- Al(CH3CH(CH2)CH3)F2(ads) on RhAl(110) terminated by a mixed Al/Rh layer: detailed balance with unit sticking on optB88-vdW//rev-vdW-DF2 (remark: the same calculation in rev-vdW-DF2 missed its lab check on binding energies) log10 of the desorption rate constant in s⁻¹ (200 °C) -3.8, log10 of the desorption rate constant in s⁻¹ (300 °C) 0.0, log10 of the desorption rate constant in s⁻¹ (400 °C) 2.7